Within PBEsol, La<sub>2</sub>AsSe (P4/mmm) is found to have a near-Fermi-level density of states (DOS, window half-width ≈ 0.4 eV) of 0.387 states/eV per atom.

Pb substituting for Zr in Sc2ZrN3 (P-3m1) (1 in 4) was studied in LDA, where its near-Fermi-level density of states (DOS, window half-width ≈ 0.4 eV) equals 0.200 states/eV per atom.

A neutral N monovacancy in Hf<sub>3</sub>C<sub>2</sub>N (P-3m1) (54-atom cell) was studied in r2SCAN+SOC, where its near-Fermi-level density of states (DOS, window half-width ≈ 0.4 eV) equals 0.153 states/eV per atom.

A neutral Al antisite on the Cu site (10-fold site) in Y<sub>3</sub>Cu<sub>9</sub>Al<sub>2</sub> (C2/m) (28-atom cell) was studied in HSE06, where its near-Fermi-level density of states (DOS, window half-width ≈ 0.4 eV) equals 0.403 states/eV per atom.

Within r2SCAN+rVV10, a neutral Mn monovacancy (next to 2 Al, 6 Mn and 6 V) in V<sub>5</sub>Mn<sub>6</sub>Al (Immm) (24-atom cell) (remark: doubtful) is found to have a near-Fermi-level density of states (DOS, window half-width ≈ 0.4 eV) of 0.539 states/eV per atom, a near-E<sub>F</sub> spin polarization of -5.16 %, a net spin magnetization integrated over the cell of 6.852 Bohr magnetons and a largest single-site spin moment (m<sub>max</sub>) of 2.898 Bohr magnetons.

Ga2SbS4 (I4/m) was studied in PBEsol (remark: doubtful: the average over energy may be far from the value at the Fermi level itself, and can even change the other way), where its near-Fermi-level density of states (DOS, window half-width ≈ 0.4 eV) equals 0.357 states/eV per atom.

Within MS1, O substituting for N (next to 2 Ti and 4 Zr) in Zr3TiN4 (C2/m) (6.25% O) is found to have a near-Fermi-level density of states (DOS, window half-width ≈ 0.4 eV) of 0.365 states/eV per atom.

Sn-site In in U<sub>2</sub>Ir<sub>2</sub>Sn (P4/mbm) (25% In) was studied in mBEEF, where its near-Fermi-level density of states (DOS, window half-width ≈ 0.4 eV) equals 1.927 states/eV per atom, its near-E<sub>F</sub> spin polarization equals 61.35 % and its largest single-site spin moment (m<sub>max</sub>) equals 1.514 Bohr magnetons.

Within r2SCAN, Co<sub>4</sub>Se<sub>7</sub>S (R3) is found to have a near-Fermi-level density of states (DOS, window half-width ≈ 0.4 eV) of 0.737 states/eV per atom.

Ti6CO2 (Pnnm) was studied in PBEsol, where its near-Fermi-level density of states (DOS, window half-width ≈ 0.4 eV) equals 0.752 states/eV per atom, its arithmetic mean of the Voigt and Reuss shear moduli equals 98.14 GPa, its isotropic Young's modulus in the Voigt–Reuss–Hill (VRH) scheme equals 250.6 GPa, its Poisson's ratio (Voigt–Reuss–Hill average) equals 0.277, its longitudinal wave velocity of the polycrystalline aggregate equals 7.939 km/s and its shear sound speed (polycrystalline) equals 4.412 km/s.

Within LDA, Fe<sub>5</sub>Si<sub>3</sub> (P6<sub>3</sub>/mcm) is found to have a near-Fermi-level density of states (DOS, window half-width ≈ 0.4 eV) of 1.006 states/eV per atom, a near-E<sub>F</sub> spin polarization of -33.78 % and a largest single-site spin moment (m<sub>max</sub>) of 1.674 Bohr magnetons. Measurements on it find an ordered moment of 1.55 μB (Mn5Si3 type, for Fe, other of two inequivalent Fe sites).

A neutral Ru monovacancy (site 3 of 4) in Ta<sub>2</sub>WRu<sub>9</sub> (P4/mmm) (48-atom cell) was studied in PBEsol, where its near-Fermi-level density of states (DOS, window half-width ≈ 0.4 eV) equals 1.039 states/eV per atom.

Within OFR2, NbMn2 (P63/mmc) is found to have a near-Fermi-level density of states (DOS, window half-width ≈ 0.4 eV) of 1.446 states/eV per atom.

Within v2-sregTM, P-site S (site 1 of 3) in Ca<sub>2</sub>Ir<sub>3</sub>RhP<sub>4</sub> (C222) (1 in 12) is found to have a near-Fermi-level density of states (DOS, window half-width ≈ 0.4 eV) of 0.438 states/eV per atom.

Ta-site Cd in α-ditantalum carbide (P-3m1) (1 in 18) was studied in r2SCAN-L, where its near-Fermi-level density of states (DOS, window half-width ≈ 0.4 eV) equals 0.291 states/eV per atom.

Ta<sub>4</sub>Nb<sub>4</sub>CN<sub>3</sub> (P3m1) was studied in WC, where its near-Fermi-level density of states (DOS, window half-width ≈ 0.4 eV) equals 0.405 states/eV per atom.

Pd-site Cu (12-fold site) in Pd<sub>5</sub>ZnSe (P4/mmm) (1 in 20) was studied in r2SCAN, where its near-Fermi-level density of states (DOS, window half-width ≈ 0.4 eV) equals 0.325 states/eV per atom.

Within TM, D024 TiPd<sub>3</sub> is found to have a near-Fermi-level density of states (DOS, window half-width ≈ 0.4 eV) of 0.467 states/eV per atom.

Within optB88-vdW, YZnNiGe<sub>2</sub> (I-4m2) is found to have a near-Fermi-level density of states (DOS, window half-width ≈ 0.4 eV) of 0.259 states/eV per atom.

Within revTPSS, Hf substituting for Sc (site 2 of 4) in Sc9ZrIn2 (P4/mmm) (11.1% Hf) is found to have a near-Fermi-level density of states (DOS, window half-width ≈ 0.4 eV) of 1.298 states/eV per atom.

ZrMo<sub>3</sub>S<sub>7</sub>Cl (P1) (close pair) was studied in GFN1-xTB (tight binding) (remark: doubtful: it relaxed to a cell whose proportions differ from the given one's by over 8%), where its near-Fermi-level density of states (DOS, window half-width ≈ 0.4 eV) equals 0.275 states/eV per atom and its pair binding energy (negative = bound) equals 0.536 eV.

Within PBEsol, TiNbMo<sub>2</sub>Al<sub>12</sub> (I4/mmm) is found to have a near-Fermi-level density of states (DOS, window half-width ≈ 0.4 eV) of 0.385 states/eV per atom.

Mg7AgSi4 (Cm) (middle pair) was studied in r2SCAN+rVV10, where its near-Fermi-level density of states (DOS, window half-width ≈ 0.4 eV) equals 0.266 states/eV per atom.

CoNi<sub>2</sub>InSb (P-6m2) was studied in HSE06 (remark: doubtful: a missing or small moment may come from starting with too little spin, or none), where its near-Fermi-level density of states (DOS, window half-width ≈ 0.4 eV) equals 0.482 states/eV per atom.